Simulation summary

* CoPtNi6Si8 (space group No. 6): r²SCAN shortest distance from Ni to its first shell of neighbours 2.250 Å, longest distance from Ni to its first shell of neighbours 2.762 Å
* Ni3Ag2In (space group No. 5): r²SCAN shortest distance from Ni to its first shell of neighbours 2.535 Å, longest distance from Ni to its first shell of neighbours 3.105 Å
* RuNiGeSi (space group No. 4): r²SCAN shortest distance from Ni to its first shell of neighbours 2.368 Å, longest distance from Ni to its first shell of neighbours 2.969 Å
* Co2Ni3Pd3 (space group No. 10): GGA-PBEsol shortest distance from Ni to its first shell of neighbours 2.481 Å, longest distance from Ni to its first shell of neighbours 2.745 Å
* Fe7Ni3 (space group No. 12): GGA-PBEsol shortest distance from Ni to its first shell of neighbours 2.443 Å, longest distance from Ni to its first shell of neighbours 2.525 Å